Computed values

## HfO2(-111) (monoclinic, clean surface), C atom (bonded to H and 2 C; one of 4 alike) of intact adsorbed MgCp2, adsorbed at an areal density of 0.76/nm²
r2SCAN on r2SCAN+rVV10 geometries results
remark: partly dissociated, with a bond stretched by over 18%
C Bader charge (ground state): -0.19 e
Bader charge on C in the core-hole state, including the charge of the hole: -1.27 e
gain in QTAIM electron population of the adsorbate due to the core hole (exaggerates the charge transfer): 0.20
range of initial-state C 1s core-level shifts among like atoms (max − min): 0.11 eV

## α-cristobalite SiO2(101) surface with 4.9 single silanol groups per nm², C atom (bonded to 2 H, C and Al; C-C 1.54 Å, C-Al 1.97 Å) of intact adsorbed AlEt2Cl, adsorbed at an areal density of 0.61/nm²
r2SCAN on r2SCAN+rVV10 geometries results
C Bader charge (ground state): -0.59 e
Bader charge on C in the core-hole state, including the charge of the hole: -1.33 e
gain in QTAIM electron population of the adsorbate due to the core hole (exaggerates the charge transfer): 0.08